Compound; Space group; Case; Theory; Result; measured
GaInN2; No. 122; -; DFT (PBEsol); "C33 206.4 GPa; C44 112.0 GPa; Poisson's ratio (Hill) 0.295; HV (empirical estimate) 11.39 GPa; longitudinal sound velocity vl (polycrystalline) 6.249 km s⁻¹; S-wave velocity of the polycrystalline material 3.369 km s⁻¹"; -
calcium magnesium nitride (CaMg2N2); No. 164; -; DFT (PBEsol); "C33 173.2 GPa; C44 92.68 GPa; Poisson's ratio (Hill) 0.209; longitudinal sound velocity vl (polycrystalline) 8.394 km s⁻¹; S-wave velocity of the polycrystalline material 5.091 km s⁻¹; ΘD (elastic) 712.2 K"; -
Ti2HfN3; No. 139; -; DFT (PBEsol); "C33 579.7 GPa; C44 146.3 GPa; Poisson's ratio (Hill) 0.236; longitudinal sound velocity vl (polycrystalline) 7.828 km s⁻¹; S-wave velocity of the polycrystalline material 4.602 km s⁻¹; ΘD (elastic) 702.0 K"; -
delafossite copper indium oxide; No. 166; -; DFT (PBEsol); "C33 343.5 GPa; C44 17.81 GPa; Poisson's ratio (Hill) 0.376; longitudinal sound velocity vl (polycrystalline) 5.381 km s⁻¹; S-wave velocity of the polycrystalline material 2.403 km s⁻¹; ΘD (elastic) 338.5 K"; -
scheelite-type PWO; -; -; DFT (PBEsol); "C33 95.15 GPa; C44 23.20 GPa; Poisson's ratio (Hill) 0.349; longitudinal sound velocity vl (polycrystalline) 3.566 km s⁻¹; S-wave velocity of the polycrystalline material 1.719 km s⁻¹; ΘD (elastic) 234.2 K"; -
Zn2CaP2; No. 164; -; DFT (PBEsol); "C33 128.1 GPa; C44 38.87 GPa; Poisson's ratio (Hill) 0.233; longitudinal sound velocity vl (polycrystalline) 5.788 km s⁻¹; S-wave velocity of the polycrystalline material 3.413 km s⁻¹; ΘD (elastic) 425.4 K"; -
GaScN2; No. 156; -; DFT (PBEsol); "C33 196.0 GPa; C44 53.10 GPa; Poisson's ratio (Hill) 0.336; longitudinal sound velocity vl (polycrystalline) 7.109 km s⁻¹; S-wave velocity of the polycrystalline material 3.535 km s⁻¹; ΘD (elastic) 505.1 K"; -
β-silver iodide; -; -; DFT (PBEsol); "C33 48.00 GPa; C44 5.48 GPa; Poisson's ratio (Hill) 0.413; longitudinal sound velocity vl (polycrystalline) 2.706 km s⁻¹; S-wave velocity of the polycrystalline material 1.044 km s⁻¹; ΘD (elastic) 109.3 K"; "C33 = 35.4 GPa (wurtzite, 298 K), C44 = 3.7 GPa (wurtzite, 298 K), Poisson's ratio = 0.4 (β), Debye temperature = 116 K (β, single crystal); AgI (phase not stated): longitudinal speed of sound = 2.29 km/s (298 K), transverse speed of sound = 0.88 km/s (298 K)"
PtNa2H4; No. 139; +1% isotropic strain within the (001) plane; DFT (PBEsol); "C33 46.50 GPa; C44 9.79 GPa; elastic strain energy 0.278 meV atom⁻¹; avg. in-plane stress (+ = tension) 0.528 GPa; Poisson's ratio (Hill) 0.268; longitudinal sound velocity vl (polycrystalline) 3.020 km s⁻¹"; -
NbNaS2; No. 194; -; DFT (PBEsol); "C33 143.8 GPa; C44 43.90 GPa; Poisson's ratio (Hill) 0.237; longitudinal sound velocity vl (polycrystalline) 5.993 km s⁻¹; S-wave velocity of the polycrystalline material 3.517 km s⁻¹; ΘD (elastic) 447.4 K"; -
Ta2NbC3; I4/mmm; -; DFT (PBEsol); "C33 771.7 GPa; C44 186.2 GPa; Drude plasma energy ħω_p averaged over directions 6.992 eV; in-plane Drude plasma frequency 7.976 eV; c-axis Drude plasma frequency 4.407 eV; direction-averaged resistivity scaling figure of merit (ρ0λ) 8.819 10⁻¹⁶ Ω m²"; -
GaBP2; No. 115; -; DFT (PBEsol); "C33 228.4 GPa; C44 100.7 GPa; Poisson's ratio (Hill) 0.211; HV (empirical estimate) 12.68 GPa; longitudinal sound velocity vl (polycrystalline) 7.739 km s⁻¹; S-wave velocity of the polycrystalline material 4.686 km s⁻¹"; -